Simulation summary

1. ScGeSbO6 [P42nm], hydrogen interstitial: r2SCAN with HSE06 band edges (remark: further charges may be stable) number of unpaired spins in charge state +1 0.00, number of unpaired spins in charge state 0 1